Compound, Symmetry, Case, Theory, Remark, Result
ordered MoTe0.5S1.5, Cm, under uniaxial strain of +3% in the [001] direction, CHGNet 0.3.0+D3(BJ) (machine-learned potential), -, "ΔE vs. the undeformed cell 5.511 meV/atom; σ (uniaxial, tension positive) 3.137 GPa"
zinc-blende InAs, F-43m, -0.8% biaxial strain in the (001) plane, GGA-PBEsol, -, ΔE vs. the undeformed cell 0.817 meV/atom; mean in-plane normal stress in the tension-positive convention -0.595 GPa
GaIn3P3Sb, R3m, (0001)-plane biaxial strain: -0.5%, r²SCAN, -, ΔE vs. the undeformed cell 0.549 meV/atom; mean in-plane normal stress in the tension-positive convention -0.669 GPa
ordered Ge0.5Si0.5O2, Cmmm, (001)-plane biaxial strain: -3%, rigid-ion Morse (force field), -, ΔE vs. the undeformed cell 26.55 meV/atom; mean in-plane normal stress in the tension-positive convention -16.93 GPa
ordered MgS0.5Te0.5, P3m1, (11-20)-plane biaxial strain: +1%, GGA-PBE, -, ΔE vs. the undeformed cell 1.137 meV/atom; mean in-plane normal stress in the tension-positive convention 0.609 GPa
F2Pb, Fm-3m, "+3% equibiaxial strain in (111), other strain components zero", PET-OMAD-S (machine-learned potential), -, ΔE vs. the undeformed cell 13.65 meV/atom; mean in-plane normal stress in the tension-positive convention 4.075 GPa
W7Mo, C2/m, -1.6% uniaxial strain along [010], GFN1-xTB (tight binding), -, "ΔE vs. the undeformed cell 5.039 meV/atom; σ (uniaxial, tension positive) -5.548 GPa"
ordered GaP0.5As0.5, P-4m2, (100)-plane biaxial strain: -0.5%, r²SCAN, -, ΔE vs. the undeformed cell 0.602 meV/atom; mean in-plane normal stress in the tension-positive convention -0.905 GPa
CuIn2, Fm-3m, under uniaxial strain of -0.8% in the [001] direction, PET-OMat-S (machine-learned potential), -, "ΔE vs. the undeformed cell 0.235 meV/atom; σ (uniaxial, tension positive) -0.457 GPa"
O3ScY, P63/mmc, (0001)-plane biaxial strain: +3%, GGA-PBE, -, ΔE vs. the undeformed cell 18.98 meV/atom; mean in-plane normal stress in the tension-positive convention 7.082 GPa
ordered K0.8Na0.2Cl, C2/m, (001)-plane biaxial strain: -1%, SevenNet-l3i5+D3(BJ) (machine-learned potential), -, ΔE vs. the undeformed cell 0.684 meV/atom; mean in-plane normal stress in the tension-positive convention -0.388 GPa
Pb2SSe5Sn4, Cm, under uniaxial strain of -0.5% in the [001] direction, MACE-MPA-0 (machine-learned potential), -, "ΔE vs. the undeformed cell 0.079 meV/atom; σ (uniaxial, tension positive) -0.182 GPa"
NiSi4Ti3, Pm, under uniaxial strain of -1.5% in the [001] direction, MACE-MPA-0 (machine-learned potential), -, "ΔE vs. the undeformed cell 0.922 meV/atom; σ (uniaxial, tension positive) -1.374 GPa"
double perovskite Ba2CaO6Os, -, (111)-plane biaxial strain: +1%, PET-OMat-S (machine-learned potential), not the ground state, ΔE vs. the undeformed cell 1.656 meV/atom; mean in-plane normal stress in the tension-positive convention 1.760 GPa
BrC2Y3, P-3m1, (0001)-plane biaxial strain: +1.5%, DFT-LDA, -, ΔE vs. the undeformed cell 5.821 meV/atom; mean in-plane normal stress in the tension-positive convention 3.340 GPa
W, Im-3m, -1% biaxial strain in the (001) plane, GGA-PBEsol, doubtful, ΔE vs. the undeformed cell 5.415 meV/atom